Simulation summary

According to LAK, K2ThI5Br in Cm, #8 (remark: doubtful: it includes the strain energy of another functional's geometry) has an energy of mixing from K2ThI6 and K2ThBr6 in the P-31m structure of 0.337 meV/atom.